Formula & Symmetry & System & experimental value & Method & Remark & Result \\
\hline
tetragonal V7Ir & I4/mmm & (112) slab & - & r2SCAN & - & surface formation energy 3.11 J/m² \\
cubic strontium orthogermanate (Sr2GeO4) & Fd-3m & - & - & r2SCAN & - & shear modulus G 56 GPa; E 146 GPa \\
trigonal B4AsP3 & P3m1 & - & - & r2SCAN+rVV10 & - & ΔHf -0.37 eV atom⁻¹ \\
cubic antiperovskite Ca3AuN & - & (110) slab & - & r2SCAN & - & surface formation energy 0.80 J/m² \\
rhombohedral Cu11S9 & R3m & (11-20) slab & - & r2SCAN & perhaps lowered by a distortion & surface formation energy 0.42 J/m² \\
cubic BaSrHf2O6 & Fm-3m & - & - & r2SCAN & - & net spin moment 0.00 μB per atom \\
tetragonal Ba7Ru8Ga24 & P4/mmm & - & - & r2SCAN & - & shear modulus G 42 GPa; E 107 GPa \\
tetragonal CaIrSi & P4/nmm & (001) slab & - & PBEsol & - & surface formation energy 0.54 J/m² \\
hexagonal AgIn(CO3)2 & P6_3/m & - & - & G0W0@r2SCAN (with r2SCAN's spin-orbit coupling added) & - & calculated lowest direct G₀W₀ quasiparticle gap including SOC 5.24 eV; calculated minimum direct gap minus fundamental gap from G0W0 with spin-orbit coupling 0.12 eV \\
Na8Si(SO4)6 & P-3 & - & - & r2SCAN+rVV10 & - & net spin moment 0.00 μB per atom \\
orthorhombic SnVO4 & Cmmm & (100) slab & - & r2SCAN+rVV10 & - & surface formation energy 1.13 J/m² \\
rhombohedral LaCuO2 & R-3m & - & - & optB86b-vdW & - & density ρ 5.40 g/cc \\
nickel (Ni) & - & (111) slab & - & r2SCAN & - & adsorption energy E_ads of C at the r2SCAN level 2.50 eV; CH3 adsorption energy (r2SCAN) 0.44 eV; r2SCAN adsorption energy of C relative to that of CH3 2.05 eV \\
cubic Ni7Si & P4_332 & - & - & r2SCAN & - & rms Fermi velocity 2.23 10⁵ m/s; plasma frequency ωp along a 3.76 eV; unscreened plasma frequency along b 3.76 eV; c-axis plasma frequency 3.76 eV \\
monoclinic Ag3Al5S9 & C2 & - & - & r2SCAN+rVV10 & - & cell volume per atom 21.1 Å3/atom \\
triclinic Mg15BePbSi15As24P8 & P1 & - & - & r2SCANh & - & cell volume per atom 22.6 Å3/atom \\
hexagonal WMo3BC3 & P-6m2 & - & - & r2SCAN & - & density ρ 10.15 g/cc; formation energy with respect to competing phases 169 meV per atom; cohesion energy 6.82 eV atom⁻¹; DOS at the Fermi level 0.30 per eV per atom \\
orthorhombic Ca2GeS4 & Pnma & - & density 2.66 g/cm³ (orthorhombic, calculated from X-ray cell) & r2SCAN & - & density ρ 2.63 g/cc; formation energy with respect to competing phases -30 meV per atom; cohesion energy 4.43 eV atom⁻¹ \\
hexagonal Ti2P3 & P6_3/mmc & spin polarisation off & - & r2SCAN & - & ΔHf -0.75 eV atom⁻¹ \\
monoclinic GaTa2Te2 & C2/m & - & - & r2SCAN & - & ΔHf -0.33 eV atom⁻¹ \\
monoclinic BaIr2Sb2 & C2/c & - & - & r2SCAN+rVV10 & - & net spin moment 0.00 μB per atom \\
Mg31BAsSe31 & R3m & - & - & HSEsol & - & calculated E_gap 2.59 eV \\
monoclinic YHfTe4 & P2/m & - & - & r2SCAN+rVV10 & - & cell volume per atom 32.5 Å3/atom \\
cubic Cs6WO4TeF2 & F-43m & (100) slab & - & r2SCAN+rVV10 & a learned potential puts a cut that couldn't be used 0.06 J/m² lower; the crystal distorts in a learned potential & VBM depth below vacuum (semi-local functional) 2.34 eV; χ (semilocal DFT) 0.07 eV \\